Q: What does r2SCAN with a full core hole give for an O atom (neighbours Ga at 1.85 Å (which has 4 O), Zn at 1.94 Å (4 O), In at 2.17 Å (5 O), In at 2.31 Å (5 O)) in amorphous InGaZnO<sub>4</sub> with a low mass density of 4.75 g cm⁻³ (defect-free, quenched sample 4, 1 eV broadening, energy scale calibrated to ZnO's measured peak) (remark: such values missed their lab check; a learned potential made the glass)?
A: The E<sub>onset</sub> (O K-edge, σ = 0.25 Mb) is 532.58 eV, the E<sub>centroid</sub> (O K-edge XAS, 528–548 eV) is 538.57 eV, the energy of the 1st of 2 peaks in the oxygen K-edge X-ray absorption spectrum is 534.3 eV and the O K-edge XAS peak position (peak 2 of 2) is 537.3 eV.